DFT results

crystal & space group & method & result \\
\hline
CsTi$_{6}$Ge$_{2}$Si$_{4}$Te$_{6}$ & Fmmm & phonons alone in r²SCAN, at 300 K & mean free path of electrons at 300 K in r2SCAN 12.4 nm \\
TiIr & P4/mmm & DFT (r2SCAN) & spin polarisation of the current, negative for the minority spin 0.00 %; lowest plasma frequency of any direction 5.61 eV; highest plasma frequency of any direction 7.22 eV; resistivity times mean free path 6.8 10⁻¹⁶ Ω m²; resistivity times mean free path, along the best axis 5.3 10⁻¹⁶ Ω m²; resistivity times mean free path, along the worst axis 8.0 10⁻¹⁶ Ω m² \\